| crystal | space group | system | theory | result |
|---|---|---|---|---|
| CSi7 | Amm2 | +1.2% biaxial strain in the (100) plane | GFN1-xTB (tight binding) | electronic DOS in a window of about ±0.2 eV centered on the Fermi energy 0.142 states/eV per atom; strain energy E_s 3.331 meV atom⁻¹; direction-averaged in-plane stress σ_ip (positive for tension) 2.346 GPa |
| InGa3N3Sb | P3m1 | - | SCAN | electronic DOS in a window of about ±0.2 eV centered on the Fermi energy 0.141 states/eV per atom |